Simulation summary

formula	space group	case	theory	remark	theoretical smallest direct gap [eV]
Ca2SrBaSb2O	I4mm	-1.2% biaxial strain in the (001) plane	r2SCAN meta-GGA	-	0.954
HgSrAsI	R-3m	-	HSE06+D3(BJ)	-	0.198
ordered Mg0.75Zn0.25O	Pm-3m	-1% biaxial strain in the (001) plane	HSE06 hybrid DFT	-	5.275
Ga2In2AsP2Sb	P2	at 1 GPa	r2SCAN meta-GGA	-	0.338
ZrSSe	R-3m	-	rVV10	-	1.181
Th2NiMgN4	Pmm2	-	HSE06 hybrid DFT	doubtful	0.850
ordered AlP0.5Sb0.5	P-4m2	-	HSE06 hybrid DFT	-	1.240
MgHg6Se5Te2	R3m	-	r²SCANh+SOC	doubtful: the gap is so narrow that the bands may be crossed or inverted	0.118